Computed values

According to BEEF-vdW, Ta$_2$AuAl (110) (P4/mmm, tetragonal) (t$_{film}$ = 8.1 Å) has a surface energy of 2.09 J/m2. According to PET-OMAD-S (machine-learned potential), CdHg$_3$Se$_3$Te (R3m, rhombohedral) has a ΔH$_f$ of -0.26 eV atom⁻¹.